Crystal & Space group & Method & Remark & Mixing energy relative to Ni$_{6}$Zn$_{2}$C and Co$_{6}$Zn$_{2}$C in the P4/mmm structure [meV atom⁻¹] \\
\hline
Co4Ni2Zn2C & P4/mmm & SevenNet-0 (machine-learned potential) & doubtful: the cell and its end members may not have kept one structure & 10.44 \\